Simulation summary

Calculations on the initial uptake of (1,3-cyclohexadiene)(p-cymene)ruthenium after the inhibitor aniline (100 Pa; a layer with a one-molecule gap in each cell wherever it stays) on bare Ru(0001) as against amorphous SiO<sub>2</sub> with 4.1 × 10¹⁴ OH/cm² (precursor pressure of 10 Pa) with transition-state theory on optB88-vdW//r2SCAN+rVV10 (no better than guessing on published processes) (remark: r2SCAN+rVV10 missed its lab check on sticking probabilities; first steps on ideal surfaces, not a film's selectivity; one patch of a glass that a learned potential made; the limits are for a further step that takes 1 s or no time; the slab has a lower form; this approach missed its lab check on selectivity; uptake on Ru(0001) may be too high; uptake on SiO2 may be too low) yield a log10 uptake-rate ratio, Ru(0001) over SiO<sub>2</sub>, at 150 °C (lower bound) of 0.0, a log10 uptake-rate ratio, Ru(0001) over SiO<sub>2</sub>, at 250 °C (lower bound) of 0.0, a log10 uptake-rate ratio, Ru(0001) over SiO<sub>2</sub>, at 350 °C (lower bound) of 0.4, an upper bound of log_10(r_Ru(0001)/r_SiO<sub>2</sub>), r = uptake rate, at 150 °C of 4.1, an upper bound of log_10(r_Ru(0001)/r_SiO<sub>2</sub>), r = uptake rate, at 250 °C of 7.2 and an upper bound of log_10(r_Ru(0001)/r_SiO<sub>2</sub>), r = uptake rate, at 350 °C of 8.7.